PtS₂O₆F₂ in P3̄, trigonal by r2SCAN+rVV10 → elastic modulus c15 1.5 GPa
Ba₂(Se₂O₅)(SeO₃) in P1̄, triclinic by DFT-r2SCAN → elastic modulus c45 2.3 GPa, elastic modulus c46 -1.6 GPa, elastic modulus c56 -0.2 GPa
LaCuMg₂S₄ in Cmcm, orthorhombic by DFT-r2SCAN → elastic modulus c11 163 GPa, elastic modulus c12 47.1 GPa, elastic modulus c13 51.0 GPa, elastic modulus c22 136 GPa, elastic modulus c23 56.8 GPa, elastic modulus c33 115 GPa
EuBr₃·6H₂O in P2/c, monoclinic by r2SCAN+rVV10 → elastic modulus c11 36.0 GPa, elastic modulus c12 17.4 GPa, elastic modulus c13 17.5 GPa, elastic modulus c22 32.1 GPa, elastic modulus c23 9.6 GPa, elastic modulus c33 38.7 GPa
Ta4In in C2/m by DFT-r2SCAN → elastic modulus c44 59.7 GPa, elastic modulus c55 47.9 GPa, elastic modulus c66 73.4 GPa, elastic modulus c15 -32.6 GPa, elastic modulus c25 34.4 GPa, elastic modulus c35 -1.9 GPa
Fe₂Ni₆Ga in C2/m, monoclinic by DFT-r2SCAN → elastic modulus c44 125 GPa, elastic modulus c55 71.2 GPa, elastic modulus c66 126 GPa, elastic modulus c15 36.9 GPa, elastic modulus c25 -11.0 GPa, elastic modulus c35 -35.5 GPa
rhenium ditelluride in P1̄, triclinic by r2SCAN+rVV10 → elastic modulus c11 175 GPa, elastic modulus c12 36.2 GPa, elastic modulus c13 15.7 GPa, elastic modulus c22 180 GPa, elastic modulus c23 9.8 GPa, elastic modulus c33 34.6 GPa
CaMg₁₅ in P6̄m2, hexagonal by DFT-r2SCAN → elastic modulus c11 61.5 GPa, elastic modulus c12 32.3 GPa, elastic modulus c13 17.0 GPa, elastic modulus c33 76.9 GPa, elastic modulus c44 18.8 GPa
VW₆Mo in Cmmm, orthorhombic by DFT-r2SCAN → elastic modulus c44 167 GPa, elastic modulus c55 130 GPa, elastic modulus c66 130 GPa
ZnPdF₄ in I4̄, tetragonal by DFT-r2SCAN (remark: elastically unstable) → elastic modulus c16 20.9 GPa
Sr₅Bi₂Sb₂ in Cmce, orthorhombic by r2SCAN+rVV10 → elastic modulus c44 15.9 GPa, elastic modulus c55 24.6 GPa, elastic modulus c66 9.3 GPa
Sr₃InAs₃ in Pnma, orthorhombic by r2SCAN+rVV10 → elastic modulus c44 31.6 GPa, elastic modulus c55 27.7 GPa, elastic modulus c66 27.6 GPa
CoCr₂TiO₆ in R3, rhombohedral by r2SCAN+U → elastic modulus c15 1.5 GPa
La₅AsTe₄ in I4/mmm, tetragonal by r2SCAN+rVV10 → elastic modulus c11 101 GPa, elastic modulus c12 66.1 GPa, elastic modulus c13 22.8 GPa, elastic modulus c33 135 GPa, elastic modulus c44 15.4 GPa, elastic modulus c66 73.2 GPa
SrCa₅O₆ in C2/m, monoclinic by DFT-r2SCAN → elastic modulus c44 78.2 GPa, elastic modulus c55 79.0 GPa, elastic modulus c66 75.4 GPa, elastic modulus c15 -3.8 GPa, elastic modulus c25 3.2 GPa, elastic modulus c35 -0.4 GPa
C11H7Co2N3O7 in P-1 by r2SCAN+rVV10 → elastic modulus c24 -4.7 GPa, elastic modulus c25 -4.1 GPa, elastic modulus c26 -8.5 GPa, elastic modulus c34 4.5 GPa, elastic modulus c35 -15.3 GPa, elastic modulus c36 -2.1 GPa
Na₂ZnO₂ in P2₁/c, monoclinic by DFT-r2SCAN → elastic modulus c11 96.1 GPa, elastic modulus c12 42.0 GPa, elastic modulus c13 46.7 GPa, elastic modulus c22 131 GPa, elastic modulus c23 50.2 GPa, elastic modulus c33 110 GPa
GaRuO₄ in P2₁/c, monoclinic by DFT-r2SCAN → elastic modulus c11 337 GPa, elastic modulus c12 183 GPa, elastic modulus c13 154 GPa, elastic modulus c22 259 GPa, elastic modulus c23 186 GPa, elastic modulus c33 415 GPa
TlNbO₄ in P2/c, monoclinic by DFT-r2SCAN → elastic modulus c46 -6.6 GPa
Sc2Pd2Ga in C2/c by DFT-r2SCAN → elastic modulus c46 6.8 GPa
wurtzite-derived orthorhombic zinc tin nitride in Pna2₁, orthorhombic by DFT-r2SCAN → elastic modulus c44 62.1 GPa, elastic modulus c55 59.4 GPa, elastic modulus c66 69.9 GPa
ErCu(TeO3)2Br in P21/c by DFT-r2SCAN → elastic modulus c44 27.1 GPa, elastic modulus c55 26.9 GPa, elastic modulus c66 41.6 GPa, elastic modulus c15 7.8 GPa, elastic modulus c25 -9.5 GPa, elastic modulus c35 3.2 GPa
La4CuMn3O12 in P-1 by r2SCAN+U → elastic modulus c11 283 GPa, elastic modulus c12 115 GPa, elastic modulus c13 149 GPa, elastic modulus c22 228 GPa, elastic modulus c23 114 GPa, elastic modulus c33 230 GPa
Y3PdPt2In2Sn in Amm2 by DFT-r2SCAN → elastic modulus c44 52.3 GPa, elastic modulus c55 63.5 GPa, elastic modulus c66 61.2 GPa
K₂Sb₄S₇ in C2/c, monoclinic by r2SCAN+rVV10 → elastic modulus c11 34.9 GPa, elastic modulus c12 13.8 GPa, elastic modulus c13 19.9 GPa, elastic modulus c22 38.8 GPa, elastic modulus c23 15.4 GPa, elastic modulus c33 40.8 GPa
Sb3AsS6 in P21/m by r2SCAN+rVV10 → elastic modulus c46 5.1 GPa
CaMg₅(CO₃)(PO₄)₃(OH) in P1̄, triclinic by r2SCAN+rVV10 → elastic modulus c11 198 GPa, elastic modulus c12 42.1 GPa, elastic modulus c13 53.2 GPa, elastic modulus c22 169 GPa, elastic modulus c23 66.4 GPa, elastic modulus c33 184 GPa
La₃Pd₄Ge₂Si₂ in Immm, orthorhombic by DFT-r2SCAN → elastic modulus c11 124 GPa, elastic modulus c12 74.1 GPa, elastic modulus c13 86.9 GPa, elastic modulus c22 161 GPa, elastic modulus c23 90.3 GPa, elastic modulus c33 173 GPa
Ag₂ZnSnTe₂S₂ in Fmm2, orthorhombic by r2SCAN+rVV10 → elastic modulus c44 13.4 GPa, elastic modulus c55 20.1 GPa, elastic modulus c66 7.3 GPa
Sc₂NiSi in P2₁/m, monoclinic by DFT-r2SCAN → elastic modulus c44 75.2 GPa, elastic modulus c55 45.0 GPa, elastic modulus c66 86.7 GPa, elastic modulus c15 8.4 GPa, elastic modulus c25 -0.4 GPa, elastic modulus c35 -5.7 GPa
Mg2RhAu4 in I4/mmm by DFT-r2SCAN → elastic modulus c11 224 GPa, elastic modulus c12 68.7 GPa, elastic modulus c13 91.9 GPa, elastic modulus c33 150 GPa, elastic modulus c44 59.2 GPa, elastic modulus c66 33.1 GPa
Bi3TaO7 in P-1 by DFT-r2SCAN → elastic modulus c44 52.2 GPa, elastic modulus c55 68.0 GPa, elastic modulus c66 36.7 GPa, elastic modulus c14 5.4 GPa, elastic modulus c15 -1.7 GPa, elastic modulus c16 -13.7 GPa